Calculated properties

Task: estimate the r2SCAN on r2SCAN+rVV10 geometries result for a Cl atom (bonded to Ta, and to Zr of the surface) of intact adsorbed TaCl5 on hydroxylated m-ZrO2(-111) at a bridging OH coverage of 4.5 nm⁻² (coverage 0.75 per nm²) (remark: a bond of the surface opens).
Answer: Bader atomic charge q(Cl) in the electronic ground state -0.66 e, net Bader charge of the core-ionized chlorine atom, core-hole charge included 0.02 e and Bader electrons gained by the adsorbate upon core-hole creation (overestimates the charge transfer) 0.16

Task: estimate the TASK result for a (V_N + 2H) defect near the interface of Al2O3 with the Al0.25Ga0.75N(0001) substrate (1.5 Å into the Al0.25Ga0.75N from interface 1, the Ga face, (0001), of Al0.25Ga0.75N against Al2O3) (remark: one site in one model; shallow levels aren't counted; the passivant doesn't stay bonded at the defect; the defect moves or rebonds away from this site; its depth differs with its charge).
Answer: preferred charge state in the p-type limit (Fermi level at the Al0.25Ga0.75N VBM) 5 e and q(E_F = E_CBM), Al0.25Ga0.75N -1 e

Q: What does r2SCAN molecular dynamics give for the Sb primary knock-on atom (PKA) in gallium antimonide (GaSb) [F-43m] (bonded to 4 Ga, 144-atom cell at 0 K, kicked about 3° off [111], 68° from pointing at a bonded neighbour, on a line that passes 2.3 Å from the Ga atom 4.5 Å ahead, one trajectory after a recoil of 11.9 eV)?
A: The PKA kinetic energy at t = 865.92 fs is 0.01 eV.

Q: What does DD-PBE0 on HSE06 geometries give for Mg on Al's site next to Y on Al's site in alpha-Al2O3 [R-3c] (charge +2, spin 3/2, about C1 symmetry, nucleus: Mg with 5 O at 1.89 to 2.41 Å, part of the defect, 2.52 Å from the atom with the most spin) (remark: the isotropic part lacks core polarization)?
A: The ²⁵Mg isotropic hyperfine coupling constant is 1.66 MHz and the axial component b of the ²⁵Mg hyperfine tensor (A_∥ = A_iso + 2b) is -0.06 MHz.

Task: estimate the r2SCAN with semicore states result for a Ga atom (bonded to 5 O at 1.84 to 2.24 Å) in a-Ga-Zn-O (cation ratio Ga:Zn = 2:1) (defect-free, quenched sample 5) (remark: such values missed their lab check; a learned potential made the glass).
Answer: C_Q (e²qQ/h) of ⁷¹Ga 19.8 MHz

Q: What does r2SCAN + T-matrix give for the point defect H_i in boron nitride (BN) [F-43m] (charge -1) (remark: not checked against measurements; the defect's scattering is probably a little low; a charged defect's resonance can depend on the cell's size)?
A: The lowest phonon scattering resonance frequency (sharp or broad) from phase-shift analysis is 10 THz.

Q: What does r2SCAN + harmonic transition-state theory give for Cl interstitial migration in tungsten (W) [Pm-3n] (remark: not checked against measurements; most of the impurity would be trapped at vacancies, so a measured diffusivity would be lower)?
A: The log10 diffusivity (m²/s, T = 100 °C) is -19.8, the log10 diffusivity (m²/s, T = 400 °C) is -13.6, the log10 diffusivity (m²/s, T = 800 °C) is -10.7, the activation energy for diffusion from the Arrhenius slope at 400 °C is 1.03 eV and the common logarithm of the diffusion frequency factor D₀ in m²/s at 400 °C is -5.8.

Q: What does transition-state theory on HSE06//r2SCAN+rVV10 with r2SCAN+rVV10's prefactor give for a single Ag atom adsorbed on monolayer 1T-HfS2 (remark: the same calculation in r2SCAN+rVV10 missed its lab check on barriers; the program warned about an electronic state; may depend on the cell and k-mesh)?
A: The rate constant k_hop(25 °C) per path, easiest direction is 7.4e+09 s⁻¹ and the rate constant k_hop(100 °C) per path, easiest direction is 2.1e+10 s⁻¹.

Q: What does r²SCAN give for gallium interstitial in amorphous SiBCN with 8% hydrogen (charge +1, mean over cells) (remark: not checked against measurements; the glass is a bond-switching model; the guest binds to a flaw of the glass in some cells)?
A: The migration barrier over 10 Å from the lowest-energy site is 1.85 eV.

Task: estimate the rev-vdW-DF2 result for a cluster of 3 niobium atoms on an octahedrally coordinated (1T) PtSe2 monolayer (lowest form found, unreacted with the surface) (remark: the same calculation in r2SCAN+rVV10 missed its lab check; rests on an intact structure that is metastable against reacting with the surface; the program warned about an electronic state).
Answer: binding energy per atom relative to free atoms (positive = bound) 4.97 eV

Task: estimate the r²SCAN result for an O atom (neighbours Zn at 1.93 Å (which has 3 O), Zn at 2.01 Å (5 O), In at 2.03 Å (4 O); 2.36 Å from the defect) at an O vacancy with one H 3.3 Å away (charge 0; as H on metal; the missing O was bonded to 4 Zn; the metals nearest to the vacant site are In at 1.8 Å, Zn at 2.0 Å, Zn at 2.1 Å, In at 2.5 Å and Zn at 3.4 Å) in amorphous In-Zn oxide (In:Zn = 1:5) (remark: a learned potential made the glass; it may ionize in a larger cell; this form is never the stable one in HSE06).
Answer: s contribution to the local spin moment in the PAW sphere 0.002 electrons and p-electron spin moment of the atom within its PAW sphere 0.074 electrons

Task: estimate the r²SCAN result for a normal Si-N bond in the near-interface region of Si3N4 on the polar faces of Al0.25Ga0.75N (1.1 Å into the amorphous Si3N4 from interface 2, the N face, (000-1), of Al0.25Ga0.75N against Si3N4, total charge 0, reaction: among the atoms of Si-N + a free H atom, a step that forms N-H) (remark: one path at one site in one model; a more direct path may be much lower; an end point may not be fully relaxed; more than one step, with one saddle converged; not checked against measurements).
Answer: energy of the transition state relative to the neutral site alone and a free H atom -0.37 eV

Q: What does LAK on r2SCAN geometries give for an O atom (bonded to 3 Ga; 3.39 Å from the defect) at an O vacancy holding one H (charge -1; as H on metal; the missing O was bonded to 3 Ga; nearest metals Ga at 1.4 Å, Ga at 1.7 Å, Ga at 2.1 Å, Ga at 3.1 Å and Ga at 3.5 Å) in amorphous form of Ga2O3 (remark: such values missed their lab check; a learned potential made the glass; metals trap two of the electrons)?
A: The ¹⁷O quadrupolar coupling constant C_Q is 3.53 MHz.

Task: estimate the PBEsol on r2SCAN geometries result for a single Rh impurity atom in a bond-switched amorphous SiO2 network at ordinary density (charge 0, mean over cells' lowest sites) (remark: not checked against measurements; the glass is a bond-switching model).
Answer: solution energy with respect to elemental bulk Rh 4.25 eV and E_sol vs. isolated Rh atom -2.43 eV

Q: What does HSE give for a Ge•(Si₂Ge) dangling bond near the relaxed Si0.5Ge0.5(001)/SiO2 boundary (0.5 Å into the Si0.5Ge0.5 from interface 2, total charge -1, reaction: Ge-H + H in a bond of the channel → bare Ge + H2) (remark: one path at one site in one model; the bonds that change differ from those named; may include a change elsewhere in the stack; this method missed its lab check)?
A: The energy of the initial state relative to the neutral dangling bond alone, H2 in the gas and an electron at the conduction edge of Si0.5Ge0.5 is 0.00 eV, the energy of the transition state relative to the neutral dangling bond alone, H2 in the gas and an electron at the conduction edge of Si0.5Ge0.5 is 1.04 eV and the energy of the final state relative to the neutral dangling bond alone, H2 in the gas and an electron at the conduction edge of Si0.5Ge0.5 is -0.43 eV.

Task: estimate the PBEsol on HSE06 geometries result for the (Ba_Hf + Zr_Hf) complex in monoclinic hafnium oxide (charge -1, spin 1/2, about C1 symmetry, nucleus: Hf with 7 O at 1.98 to 2.31 Å, 2.29 Å from the atom with the most spin) (remark: this charge is never the stable one).
Answer: net unpaired spin inside the atomic Voronoi polyhedron -0.009 electrons

Q: What does HSE06 on r2SCAN+rVV10 geometries give for layered hexagonal AlN alloyed with Sr and Sn (8.33% and 8.33% of the cation sublattice, respectively), flat layers imposed (stress-free, one quasi-random Al40Sr4Sn4N48 cell) (remark: not checked against measurements)?
A: The valence-band-edge shift from the wurtzite phase, referenced to the anions is 0.50 eV and the E_CBM − E_CBM(wurtzite), aligned at the anions is 0.32 eV.

Q: What does harmonic transition-state theory on r2SCAN+rVV10//rev-vdW-DF2 give for the SiH2Cl2* → SiHCl2* + H* step on Co/Si-terminated CoSi(100) carrying 1.3 preadsorbed N,N'-diisopropylacetamidinate (iPr-amd) ligands per nm² (1.56 nm² cell, iPr-amd: N,N'-diisopropylacetamidinate) (remark: the same calculation in rev-vdW-DF2 missed its lab check on clean surfaces' barriers; it may split as it lands; the slab's lower magnetic state isn't used)?
A: The log10(k_1/s⁻¹), forward step, T = 200 °C is 10.7, the log10(k_1/s⁻¹), forward step, T = 300 °C is 11.2 and the log10(k_1/s⁻¹), forward step, T = 400 °C is 11.5.

Q: What does optB86b-vdW give for a parallel bilayer of CdI2-type ZnBr2 on HfSe2 midway between AbC AbC and AbC BcA stacking (sites lettered from the bottom, anions in capitals, strained to a common lattice) (remark: not checked against measurements)?
A: The potential step ΔV (upper minus lower vacuum) is 83.8 mV.

Q: What does HSE06-D3(BJ)//r2SCAN+rVV10 with a CCSD(T) cluster correction give for the etch step (*N)2(*NH)SiH + HF(g) + H2O(g) → (*N)2SiHF···*NH2 + H2O(g) (HF adding across the Si-N back bond (to *NH), with H2O as the proton's relay) on (0001) face of β-Si3N4 carrying 6.0 Si–H and 6.0 NH per nm² (1.50 nm² cell) (remark: not checked against measurements)?
A: The E_coads (both molecules before reaction, negative when bound) is -0.86 eV, the ΣE(isolated products) − ΣE(isolated reactants) is 0.11 eV, the energy of the adsorbed products relative to the separated reactants is -0.18 eV and the desorption energy E_des of the volatile product is 0.30 eV.

Q: What does r²SCAN give for an In atom (bonded to 6 O; 2.62 Å from the defect) at interstitial H (charge -1; as a hydroxyl; nearest metals In at 2.6 Å, In at 2.7 Å, In at 2.7 Å, In at 2.8 Å and In at 2.9 Å) in amorphous indium gallium zinc oxide with an atomic ratio of In:Ga:Zn = 2:3:1 (remark: such values missed their lab check, which had only other elements; a learned potential made the glass; it may ionize in a larger cell; metals trap two of the electrons, and in HSE06 such forms are almost never as stable as charge +1; includes a lasting rearrangement of the glass)?
A: The indium-115 quadrupolar coupling C_Q is 150 MHz and the EFG asymmetry parameter η is 0.39.

Q: What does GGA-PBEsol give for Sn substituting for Al at the (112)[1-10] symmetric tilt grain boundary in θ-CuAl2 (one solute atom per 0.83 nm²) (remark: not checked against measurements)?
A: The minimum segregation energy over all sites, relative to a substitutional site in bulk CuAl2 (negative if bound) is -0.22 eV.

Q: What does transition-state theory on PBEsol with r2SCAN+rVV10's prefactor give for a lone Pt ad-atom on Cu(110) (remark: the same calculation in r2SCAN+rVV10 missed its lab check on barriers)?
A: The rate constant k_hop(25 °C) per path, easiest direction is 3600 s⁻¹, the rate constant k_hop(100 °C) per path, easiest direction is 200000 s⁻¹, the rate constant k_hop(250 °C) per path, easiest direction is 2e+07 s⁻¹ and the rate constant k_hop(400 °C) per path, easiest direction is 2.6e+08 s⁻¹.

Q: What does r²SCAN give for an In atom (bonded to 6 O; to 5 O without the defect; 3.13 Å from the defect) at two interstitial H from a split H2 (charge 0; as one H on metal and a hydroxyl; the metals nearest to either H are In at 1.9 Å, In at 2.1 Å, In at 2.6 Å, In at 2.6 Å and In at 3.1 Å) in amorphous form of In2O3 (remark: not checked against measurements; a learned potential made the glass; includes a lasting rearrangement of the glass; with the core hole its sign may differ)?
A: The initial-state ΔBE(In 1s) vs. the In mean in the defect-free film is -0.02 eV and the initial-state contribution to the In 1s binding energy shift, referenced to the same atom with no defect present is -0.27 eV.

Task: estimate the r²SCAN result for Ag on Ni's site in Ni3Si [Pm-3m] (rich limits set by the pure elements or spontaneous vacancies, ignoring other compounds) (remark: not checked against measurements).
Answer: solution energy of Ag under Ni-rich conditions, relative to bulk Ag 1.98 eV and solution energy of Ag under Si-rich conditions, relative to bulk Ag 1.40 eV

Task: estimate the LAK on r2SCAN geometries result for an O atom (bonded to 3 In and 1 Ga at 1.97 to 2.32 Å) in a-In-Ga-O (cation ratio In:Ga = 3:1) (defect-free, quenched sample 6) (remark: such values missed their lab check; a learned potential made the glass).
Answer: ¹⁷O quadrupolar coupling constant C_Q 2.23 MHz

Task: estimate the r2SCAN ΔSCF on r2SCAN+rVV10 geometries result for a surface Co atom (bonded to 9 Co, and to O of the adsorbate; 0.2 Å above the adsorbate-free surface's top heavy atom) beside intact adsorbed BuOH on bare Co(0001) (coverage 1.19 per nm²) (remark: its lab check passed, but had no case like this; about the mean of a spin-split line).
Answer: Co 2p3/2 CLS relative to the substrate component -0.11 eV, Co 2p3/2 CLS in the initial-state approximation, relative to the substrate peak -0.17 eV and final-state component of the Co 2p3/2 CLS (referenced to the substrate line) 0.06 eV

Task: estimate the optB86b-vdW on r2SCAN geometries result for Ir interstitial migration in diniobium nitride (Nb2N) [P-31m] (remark: not checked against measurements; a lower, disordered structure isn't counted).
Answer: in-plane migration barrier, (001) plane 0.62 eV, E_m (3D) 1.89 eV and solution energy at the highest saddle point, relative to bulk Ir 6.44 eV

Task: estimate the rev-vdW-DF2 result for the PtS2/Al2Te3 heterobilayer with polar α-In2Se3-type Al2Te3 (2×2 on √3×√3 cells, rotated by 30°, the polar layer strained to fit, the polar layer's dipole towards PtS2, which lies on its fourfold side) (remark: not checked against measurements; rough, as the gap is nearly or fully closed).
Answer: vacuum-aligned VBM (upper-side vacuum) -4.818 eV and CBM energy referenced to the top-surface vacuum level -4.808 eV

Q: What does r²SCAN give for a Ga atom (bonded to 4 O; 3.63 Å from the defect) at an O vacancy (charge 0; the missing O was bonded to 3 Ga; nearest metals Ga at 1.5 Å, Ga at 1.7 Å, Ga at 2.5 Å, Ga at 3.3 Å and Ga at 3.5 Å) in amorphous In-Ga-Zn oxide (In:Ga:Zn = 1:4:1) (remark: not checked against measurements; a learned potential made the glass; with the core hole its sign may differ)?
A: The initial-state ΔBE(Ga 1s) vs. the Ga mean in the defect-free film is 0.43 eV and the initial-state contribution to the Ga 1s binding energy shift, referenced to the same atom with no defect present is -0.02 eV.

Q: What does GGA-PBEsol give for diffusion of the pair of substitutional Si and a vacancy on Ru sites along the Σ5 (210)[001] symmetric tilt grain boundary in CsCl-type RuAl (remark: not checked against measurements)?
A: The migration barrier along [001] is 2.65 eV.

Task: estimate the RPBE//rev-vdW-DF2 result for the reaction RuCp2* → Ru(Cp)* + (Cp)* on Ru(0001) precovered with 7.5 CO per nm² (1.59 nm² cell) (remark: any barrier to entering the layer is left out; DFT didn't follow the whole path).
Answer: apparent activation barrier, referenced to the gas-phase reactant 2.40 eV